First-principles data

DFT-PBEsol gives As on the P site in InB4N4P (R3m) (x_As = 14.3%) a density of electronic states g(E) within roughly 0.4 eV on either side of the Fermi level of 0.158 states/eV per atom.

DFT-PBEsol gives Co substituting for Mo in beta-MoB2 (R-3m) (1 in 8) a density of electronic states g(E) within roughly 0.4 eV on either side of the Fermi level of 0.384 states/eV per atom, a spin polarisation in the vicinity of the Fermi level of 1.11 %, a net spin magnetic moment per cell of 0.765 μB and a max. atomic spin moment ms of 0.510 μB.

DFT-r2SCAN predicts that FePd3Ni2 (P2/m) has a density of electronic states g(E) within roughly 0.4 eV on either side of the Fermi level of 0.785 states/eV per atom, a spin polarisation in the vicinity of the Fermi level of -66.90 %, a G_Hill of 77.96 GPa, a polycrystalline Young's modulus (Hill) of 205.7 GPa, a max. atomic spin moment ms of 3.477 μB and a polycrystalline Poisson's ratio ν (Hill average) of 0.319.

DFT-HSE06 predicts that a neutral missing Mo atom in Nb2MoCN2 (P3m1) (simulation box of 24 atoms) has a density of electronic states g(E) within roughly 0.4 eV on either side of the Fermi level of 0.286 states/eV per atom.